First-principles data

Y3Au2Ag in P4/mmm, neutral Ag vacancy, 24-atom cell, from the pure elements; SevenNet-0 (machine-learned potential); defect formation energy: 0.82 eV
YCo4Ni8 in C2/m, neutral Ni vacancy (14-fold site), 26-atom cell, from the pure elements; BEEF-vdW (remark: doubtful: it includes the strain energy of another functional's geometry); defect formation energy: 1.49 eV